At the HSE06 with spin-orbit coupling level, chalcopyrite MgSiAs2 (space group I-42d) shows a density-of-states mass of the n side's electrons of 0.37 mₑ and a calculated excess of its least direct gap over that gap of 0.00 eV.